Computed values

r²SCAN run on CdZnO2 (space group P3m1, no. 156) finished: density = 6.197 g cm⁻³, mean nearest-neighbour distance = 2.021 Å, cell length a = 3.390 Å, unit-cell edge length c = 5.648 Å, minimum nearest-neighbour distance for Cd = 2.165 Å
PBE+D3(BJ) run on ZnGeN2 (space group P-6m2, no. 187) finished: density = 5.319 g cm⁻³, mean nearest-neighbour distance = 1.879 Å, cell length a = 3.254 Å, unit-cell edge length c = 5.653 Å, Ge-site bond length averaged over the 3 nearest neighbours = 1.879 Å
PBEsol run on TiO2 (space group P3221, no. 154) finished: density = 2.241 g cm⁻³, mean nearest-neighbour distance = 1.810 Å, cell length a = 5.715 Å, unit-cell edge length c = 6.279 Å, Ti-site bond length averaged over the 4 nearest neighbours = 1.810 Å; vs experimental value: TiO2 (rutile, P42/mnm): density 4.2 g/cm³
r²SCAN run on Ga5InN6 (space group R3, no. 146) finished: density = 6.277 g cm⁻³, mean nearest-neighbour distance = 1.965 Å, cell length a = 5.629 Å, unit-cell edge length c = 15.83 Å, In-site bond length averaged over the 4 nearest neighbours = 2.126 Å
PBEsol run on Ag2FCl (space group P4/mmm, no. 123) finished: density = 6.474 g cm⁻³, mean nearest-neighbour distance = 2.503 Å, cell length a = 3.721 Å, unit-cell edge length c = 5.007 Å, Ag-site bond length averaged over the 6 nearest neighbours = 2.588 Å
r²SCAN run on CaVAsO6 (space group Cm, no. 8) finished: density = 3.384 g cm⁻³, mean nearest-neighbour distance = 1.765 Å, cell length a = 10.35 Å, lattice parameter b = 3.709 Å, unit-cell edge length c = 6.895 Å, lattice angle β of the conventional cell = 103.8 degrees
PBE run on TaIr2NiSi4 (space group Pm, no. 6) finished: density = 10.71 g cm⁻³, mean nearest-neighbour distance = 2.365 Å, cell length a = 4.781 Å, lattice parameter b = 3.762 Å, unit-cell edge length c = 6.419 Å, lattice angle β of the conventional cell = 98.71 degrees
PBEsol run on NbC (space group P63/mmc, no. 194) finished: density = 6.775 g cm⁻³, mean nearest-neighbour distance = 2.120 Å, cell length a = 3.672 Å, unit-cell edge length c = 4.404 Å, Nb-site bond length averaged over the 5 nearest neighbours = 2.153 Å; vs experimental value: NbC (cubic, Fm-3m): density 7.82 g/cm³ (298 K)
PBE+D3(BJ) run on TiMoS2Se2 (space group P3m1, no. 156) finished: density = 5.335 g cm⁻³, mean nearest-neighbour distance = 2.451 Å, cell length a = 3.285 Å, unit-cell edge length c = 12.18 Å, Ti-site bond length averaged over the 6 nearest neighbours = 2.471 Å
r²SCAN run on CsCuMoS4 (space group F-43m, no. 216) finished: density = 2.651 g cm⁻³, mean nearest-neighbour distance = 2.479 Å, cell length a = 10.18 Å, Cu-site bond length averaged over the 4 nearest neighbours = 2.226 Å
PBEsol run on Bi2TiAlO6 (space group R3, no. 146) finished: density = 8.427 g cm⁻³, mean nearest-neighbour distance = 2.006 Å, cell length a = 5.516 Å, unit-cell edge length c = 13.21 Å, Ti-site bond length averaged over the 6 nearest neighbours = 2.018 Å
PBEsol run on TaWCN (space group R3m) finished: density = 15.20 g cm⁻³, mean nearest-neighbour distance = 2.136 Å, cell length a = 3.118 Å, unit-cell edge length c = 15.22 Å, W-site bond length averaged over the 6 nearest neighbours = 2.220 Å
PBE run on LuAg2In (space group Fm-3m, no. 225) finished: density = 10.06 g cm⁻³, mean nearest-neighbour distance = 3.004 Å, cell length a = 6.937 Å, Ag-site bond length averaged over the 8 nearest neighbours = 3.004 Å
PBEsol run on Mg5S4Te (space group I4/m) finished: density = 3.285 g cm⁻³, mean nearest-neighbour distance = 2.538 Å, cell length a = 8.423 Å, unit-cell edge length c = 5.377 Å, Mg-site bond length averaged over the 6 nearest neighbours = 2.676 Å
PBEsol run on Hf3Zr2B4N (space group R3m, no. 160) finished: density = 9.584 g cm⁻³, mean nearest-neighbour distance = 2.358 Å, cell length a = 3.343 Å, unit-cell edge length c = 41.64 Å, B-site bond length averaged over the 6 nearest neighbours = 2.393 Å
rev-vdW-DF2 run on Sn2Ta4C3Ge3 (space group P3m1, no. 156) finished: density = 9.170 g cm⁻³, mean nearest-neighbour distance = 2.305 Å, cell length a = 3.252 Å, unit-cell edge length c = 24.02 Å, average distance from the Ta site to its first coordination shell = 2.414 Å